Computed values

orthorhombic Rh$_{2}$Sr$_{3}$ (Cmmm, #65) | r2SCAN | current spin polarization P (majority minus minority): -1 % | min. plasma freq. over all directions: 2.36 eV | largest plasma energy ħω_p along any direction: 3.02 eV | resistivity–mean free path product: 28.7 10⁻¹⁶ Ω m² | best-axis ρλ product: 20.6 10⁻¹⁶ Ω m² | (ρλ)_max (worst axis): 38.8 10⁻¹⁶ Ω m²
rhombohedral ordered Hf$_{0.25}$Zr$_{0.75}$N (R$\bar{3}$m, #166) | linear response in r²SCAN | EPC constant λ calculated with r2SCAN: 0.84
triclinic Cs$_{3}$B$_{3}$Se$_{10}$ (P$\bar{1}$, #2) | HSE06 | calculated direct band gap: 2.88 eV | calculated band gap with SOC: 2.73 eV
TaMnCo4 (F-43m), (100) surface | r2SCAN | surface energy σ: 2.63 J/m^2
Cs2In7Sb (P-4m2), (101) surface | r²SCAN+rVV10 | surface energy σ: 0.51 J/m^2
tetragonal Ag$_{4}$SiO$_{4}$(111) slab (P4$_{2}$/n, #86) | PBEsol | surface energy σ: 0.52 J/m^2
U<sub>2</sub>RhC<sub>2</sub> (I4/mmm) | r2SCAN | crystallographic density D$_{x}$: 13.17 g/cm^3 | E$_{hull}$ (compound itself excluded from the hull): -7 meV atom⁻¹ | E$_{coh}$ per atom: 6.75 eV atom⁻¹ | DOS at E$_{F}$: 0.71 per eV per atom
MnMoN2 (Pbcm), (112) surface | r2SCAN (remark: perhaps lowered by a distortion) | surface energy σ: 2.34 J/m^2
tetragonal GaSm$_{2}$LiO (P4/mmm, #123) | r²SCAN+rVV10 (remark: 4f moments left out) | magnetization M: 0.00 μB/atom
orthorhombic Mo$_{2}$BC (Cmcm, #63) | phonons alone in r²SCAN, at 300 K | electron mean free path λ at room temperature (r2SCAN, with any SOC correction): 3.9 nm | ρ$_{ph}$(300 K) from r2SCAN with any SOC correction: 42.68 μΩ-cm
orthorhombic ordered UGe$_{1.5}$Si$_{1.5}$ (Pmmm, #47) | r2SCAN | shear modulus μ: 75 GPa | Young's modulus E: 181 GPa
hexagonal Hf$_{3}$InN$_{2}$ (P$\bar{6}$m2, #187) | r2SCAN | magnetization M: 0.00 μB/atom